DFT results

RPBE//rev-vdW-DF2 run on reaction Ru(CH3)Cp(CO)2* → Ru(CH3)Cp(CO)* + CO* on Ru(0001) (remark: this method puts whole depositions too far uphill) finished: reaction energy (each species adsorbed separately) = -0.80 eV
rev-vdW-DF2 run on CHC(O)O* + O* -> CC(O)O* + OH* on Mo (321) (remark: not checked against measurements) finished: reaction energy (each species adsorbed separately) = 0.25 eV